Simulation summary

| Crystal | Case | Functional | Remark | q_IAO(N) in the ground state [e] |
|---|---|---|---|---|
| Al₀.₂₅Ga₀.₇₅N coherently grown on (0001)-oriented GaN | N atom (bonded to 1 Al at 1.89 Å and 3 Ga at 1.95 to 1.96 Å; 3.3 Å from the defect's centre; 4.1 Å into the Al0.25Ga0.75N from the interface at the N face (000-1) of GaN) at an N vacancy (charge 0; spin moment 1 μB; 4.1 Å into the Al0.25Ga0.75N from the interface at the N face (000-1) of GaN) in a stack | HSE06 | one small model of the interface; the alloy is an ordered stand-in | -0.90 |
| Si3N4 on the polar faces of GaN | N atom (bonded to 2 Si at 1.67 to 1.74 Å and 1 Ga at 1.97 Å; 2.7 Å from the defect's centre; 1.2 Å into the amorphous Si3N4 from the interface at the Ga face (0001) of GaN) at an N vacancy (charge +1; 3.4 Å into the amorphous Si3N4 from the interface at the Ga face (0001) of GaN) in a stack | HSE06 | one small model of the interface | -1.05 |
| Al2O3 on Al0.25Ga0.75N(0001) | N atom (bonded to 1 Al at 1.89 Å and 2 Ga at 1.95 Å; 3.2 Å from the defect's centre; 1.3 Å into the Al0.25Ga0.75N from the interface at the N face (000-1) of Al0.25Ga0.75N) at an N dangling bond (backed by three Al) (charge +1; spin moment 2 μB; 1.3 Å into the Al0.25Ga0.75N from the interface at the N face (000-1) of Al0.25Ga0.75N) in a stack | HSE06 | one small model of the interface; the glass has partly ordered | -0.63 |
| Si4O5N2 on Si(001) | N atom (bonded to 2 Si at 1.61 Å with an angle of 157°; 3.7 Å from the defect's centre; 1.7 Å into the amorphous Si4O5N2 from the interface) at an N vacancy (charge -1; 1.6 Å into the amorphous Si4O5N2 from the interface) in a stack | HSE06 | one small model of the interface | -1.25 |
| Si₃N₄/Si(111) | N atom (bonded to 3 Si at 1.76 to 1.77 Å; 3.4 Å from the defect's centre; 0.7 Å into the amorphous Si3N4 from the interface) at an N vacancy (charge 0; spin moment 1 μB; 1.2 Å into the amorphous Si3N4 from the interface) in a stack | HSE06 | one small model of the interface | -1.07 |
| SiO₂/Al₀.₂₅Ga₀.₇₅N (polar faces) | N atom (bonded to 1 H at 1.02 Å and 3 Ga at 1.92 to 1.93 Å; 0.5 Å from the defect's centre; 0.9 Å into the Al0.25Ga0.75N from the interface at the N face (000-1) of Al0.25Ga0.75N) at an N dangling bond (backed by three Ga) with added H (charge +1; spin moment 1 μB; 0.4 Å into the Al0.25Ga0.75N from the interface at the N face (000-1) of Al0.25Ga0.75N) in a stack | HSE06 | one small model of the interface; its carriers may lie in a trap of the stack's own | -0.82 |
| amorphous Al₂O₃ on an amorphous InGaZnO₄ substrate | added N atom (bonded to 1 Ga at 1.78 Å, 2 Al at 1.83 to 1.95 Å and 1 In at 2.34 Å; 0.2 Å into the amorphous Al2O3 from the interface) at an O vacancy with 2 N in place of 2 O beside it (charge 0; 0.6 Å into the amorphous InGaZnO4 from the interface) in a stack | HSE06 | one small model of the interface; includes a wider rearrangement of the stack | -1.00 |